Calculated properties

Compound	Symmetry	System	Functional	Remark	Result
carborundum	No. 186	Si-site N impurity at the basal 90° Shockley partial dislocation with C core, 4H polytype, Burgers vector 1/3⟨1-100⟩, line along ⟨11-20⟩, glide plane (0001), core structure: glide set, with the single-period reconstruction, one defect per 12.3 Å of line	r2SCAN meta-GGA	-	shortest interatomic distance to N at the core in charge state +1 1.33 Å; Löwdin atomic charge of N at the dislocation core (defect charge state +1) -0.26 e; Hirshfeld μ(N), core site, charge state +1 0.01 Bohr magnetons; distance of the lowest-energy site from the dislocation core centre, charge state +1 1.7 Å; ΔV/V (Voronoi) of its most favorable site in the clean core (q = +1) 2.1 %
OH-terminated m-ZrO2(-111) (4.5 bridging OH nm⁻²)	-	surface O atom (bonded to 3 Zr, and to Si of the adsorbate; 0.6 Å below the adsorbate-free surface's top heavy atom) beside intact adsorbed Si(nPr)Cl3, adsorbed at a surface density of 0.75 × 10¹⁴ per cm²	HSE06 ΔSCF on r²SCAN+rVV10 geometries	its lab check passed, but had no case like this; partly dissociated, with a bond stretched by over 18%; at best metastable, as a reacted form is lower; a bond of the surface opens	E_B(O 1s) (adsorbate-free surface E_vac = 0, calibrated to one experimental line) 535.49 eV; O 1s BE shift from the substrate signal 0.86 eV
bare β-Si3N4(0001)	-	Ta atom (bonded to 5 Cl, and to N of the surface) of intact adsorbed TaCl5, coverage 0.67 per nm²	r²SCAN+rVV10	the surface is metastable, as it has a lower form; partly dissociated, with a bond stretched by over 18%	smallest bond length d(Ta–Cl) 2.22 Å; longest Ta–Cl bond length 2.85 Å; adsorbate–substrate bond distance d(Ta–N) 1.96 Å; height h above the top non-H atom of the adsorbate-free slab 1.6 Å
interstitial O near the interface of HfO2/SiO2 on Si0.75Ge0.25(001) strained to Si	-	0.9 Å into the amorphous SiO2 from interface 1, the upper (001) face of Si0.75Ge0.25 against SiO2, bonded to 2 Si at charge 0, bonded to 2 Si at charge -2	HSE06 hybrid DFT	one site in one model; the defect moves or rebonds away from this site; its depth differs with its charge	integrated spin density in charge state -2 0.00 Bohr magnetons; minimum bond length at the O atom (O–Si bond), charge state -2 1.585 Å; intrinsic atomic orbital (IAO) partial charge of O in charge state -2 -0.92 e
vacant O site in amorphous In–Y oxide (In:Y = 5:1)	-	E_F = E_CBM, μ = ½E(O2)	DD-PBE0	a learned potential made the glass; not checked against measurements	formation energy standard deviation among defect sites, charge +2 0.53 eV
wurtzite aluminium nitride	-	Ir-for-Al substitution, net spin moment: 2 μB for charge -2, 1 μB for charge -3, metastable defect configuration for charge -3	DD-r²SCAN + one-dimensional multiphonon theory with HSE06 coupling	the carrier changes its orbital on the way; from an extrapolated curve; depends on where the coupling is taken; such values missed their lab check badly, and real capture can be far faster	electron capture cross section by direct multiphonon emission at 300 K for the defect in charge state -2 1.2e-18 cm²
hydroxylated monoclinic HfO2(-111) surface bearing 2.3 terminal OH and 2.3 bridging OH per nm²	-	reaction O-H* + SiH3Cl → O-SiH3* + HCl (first ligand exchange), periodic cell with a 1.31 nm² cross section	rev-vdW-DF2//r²SCAN+rVV10	not checked against measurements	E(pre-reaction complex) − E(surface) − E(gas-phase reactant) -1.19 eV; reaction energy ΔE at the best site sampled, with reactants and products at infinite separation -0.21 eV
beta-Ga2O3	C2/m	Nb on Ga's site, octahedral Ga site, charge +1, 1 unpaired electron, no free-carrier scattering, 1e20 defects/cm³	HSE06 (partly with r²SCAN force constants) + T-matrix and Boltzmann transport	the same calculation in r2SCAN missed its lab check on dopants that give free carriers; the defect's scattering is probably a little low; leaves out scattering by the defect's spin or reorientation; the longest shear waves are probably too slow	mean phonon relaxation rate due to defect scattering at 1 THz 0.089 ns⁻¹
NH2/H-terminated Si(100)-(2×1) (one of each per dimer, all NH2 on the same side of the dimer row)	-	C atom (bonded to H, O and 2 C) of intact adsorbed AlMe2(OiPr), adsorbed at a surface density of 0.85 × 10¹⁴ per cm²	HSE06 ΔSCF on r²SCAN+rVV10 geometries	not checked against measurements	ΔBE(C 1s) vs. C bonded to H, O and 2 C in AlMe2(OiPr)(g) -1.83 eV
Sr/Ta co-substituted Pca2₁ ZrO2 (Sr on 3.12% of cation sites, Ta on 6.25% of cation sites)	-	stress-free, single Zr29Ta2SrO64 special quasirandom structure, lowest-barrier path found without constraints for polarization reversal in 32 formula units	HSE06 on r²SCAN+rVV10 geometries	-	calculated bandgap (at the transition state) 5.49 eV
grain boundary diffusion of H along the Σ5 (210)[001] symmetric tilt grain boundary in fcc Cu	-	-	RPBE	the same calculation in r2SCAN missed its lab check	ΔE_sub of H relative to the most stable H state there 0.22 eV; energy penalty for interstitial occupancy by H relative to its most stable state there 0.00 eV
reaction Hf(cyclo[CCHCHCHCH])CpCl2* → HfCpCl2* + cyclo[CCHCHCHCH]* on Hf/N-terminated HfN(100)	-	-	r²SCAN+rVV10//rev-vdW-DF2	this method puts whole depositions too far uphill	energy change of the surface reaction, each species adsorbed on its own 0.52 eV
fcc Ir(111)/hcp Ru(0001)/fcc Ir(111) junction with 7 atomic layers of Ru	-	listed from the bottom up, strained by up to 0.4%, close-packed rows parallel, the two leads twinned	DFT (PBEsol)	the same calculation in r2SCAN missed its lab check; an idealized interface	W_ad (Ru/upper Ir) 5.87 J m⁻²
Mn_Al substitutional defect at the Σ9 (221)[1-10] symmetric tilt GB in RuAl (CsCl type)	-	1 solute atom per 0.80 nm²	r2SCAN meta-GGA	not checked against measurements; the fracture surfaces are metastable	effect of solute on work of separation, per solute atom, Rice-Wang (positive = cohesion-enhancing, negative = embrittling), ground-state solute site on either fracture surface 0.05 eV; Δ(2γ_int), solute at its most stable site on either fracture surface 0.01 J m⁻²; energy to transfer the solute from a substitutional site in bulk RuAl to its most stable site on either fracture surface 0.02 eV
cubic yttrium sesquioxide	-	H–H defect pair (H_i–H_i), charge +1, spin 1/2, about C1 symmetry, nucleus: O with 4 Y at 2.26 to 2.33 Å and 1 H at 2.40 Å, 2.4 Å from the atom with the most spin	HSE06 hybrid DFT	this charge is never the stable one	PAW-sphere p spin population of the atom 0.061 electrons
gallium monoarsenide	No. 216	ordered Sn-for-Ga substitution (1 per 8 Ga sites), F-43m Ga7SnAs8 cell, zero net charge, [111] tensile loading, transverse and shear stresses relaxed	RPBE	-	true stress at 1% elongation 0.61 GPa; true stress at 2.5% elongation 1.80 GPa; true stress at 5% elongation 3.65 GPa; true stress at 7.5% elongation 5.39 GPa; true stress at 10% elongation 6.81 GPa; true stress at 12.5% elongation 7.78 GPa